Calculated properties

| compound | space group | case | method | remark | result |
|---|---|---|---|---|---|
| Al<sub>4</sub>GaIn<sub>2</sub>P<sub>7</sub> | Imm2 | neutral Al-on-In antisite defect, calculated in a cell of 28 atoms | DFT (r2SCAN) | - | mean radial displacement of the defect's first coordination shell (positive outward) -0.139 Å; maximum change in position of a host atom 0.155 Å |
| In4Ga3As7 | Cm | Hg substituting for In (site 3 of 4), 1 in 12 | OFR2 | doubtful: it includes the strain energy of another functional's geometry | substitution energy 1.25 eV |
| Ba<sub>2</sub>CaSr | P4mm | (110)-oriented surface, 10.1 Å thick film | DFT (r2SCAN) | - | E<sub>surf</sub> 0.37 J m-2 |
| Cd<sub>4</sub>MnS<sub>5</sub> | I-4 | Se incorporated on the S sublattice (next to 3 Cd and 1 Mn), site fraction 1/15 | PBEsol+DMFT | - | largest long-lived d-shell local moment in the paramagnetic state 4.804 Bohr magnetons; largest instantaneous d-electron local moment 4.825 Bohr magnetons |
| CdPbS<sub>2</sub> | C2/m | - | DFT (PBEsol) | - | K<sub>0</sub> 67 GPa |
| PbCdSn2S4 | Pm | - | rVV10 | doubtful | direction-averaged hole mass m<sub>h</sub> (harmonic mean) 0.344 m0 |
| Al<sub>7</sub>F<sub>2</sub>Ga<sub>7</sub>O<sub>12</sub> | R-3 | dopants on mutually distant sites | DFT (PBEsol) | - | DOS within ~0.4 eV of E<sub>F</sub> 0.099 states/eV per atom |
| YRuSi | P4/nmm | neutral Ru interstitial, 24-atom cell | r²SCAN+rVV10 | - | DOS within ~0.4 eV of E<sub>F</sub> 0.575 states/eV per atom |
| CaGe<sub>2</sub>PtSi | I4mm | - | hybrid DFT (HSE06) | - | DOS within ~0.2 eV of E<sub>F</sub> 0.277 states/eV per atom |
| LaCoO3 | R-3c | - | DFT (PBEsol) | - | DOS within ~0.4 eV of E<sub>F</sub> 0.672 states/eV per atom |
| As<sub>3</sub>CoIr<sub>4</sub>La<sub>2</sub> | P-4m2 | neutral Ir vacancy (site 2 of 3), 30-atom supercell, referenced to the pure elements | DFT (r2SCAN) | - | defect formation enthalpy ΔH<sub>f</sub> 0.55 eV |
| CaFe<sub>3</sub>LaO<sub>9</sub>Sr | P3m1 | - | DFT (PBEsol) | - | average volume per atom 10.8 Å3/atom |
| Bi<sub>2</sub>CaO<sub>4</sub> | Fdd2 | (110)-oriented surface, 8.2 Å thick film | DFT (PBEsol) | - | VBM depth below vacuum 4.03 eV |
| CoNb | P6<sub>3</sub>/mmc | (10-10)-oriented surface, 4.3 Å thick film | PBEsol+SOC | - | calculated band gap 0.00 eV |
| strontium iodide (SrI<sub>2</sub>) | R-3m | 2D sheet, 3 layers thick | rVV10 | - | CBM effective mass 0.55 m0 |
| CuScZr<sub>4</sub> | P4/mmm | - | PET-MAD-S 1.6 (machine-learned potential) | - | average volume per atom 21.7 Å3/atom |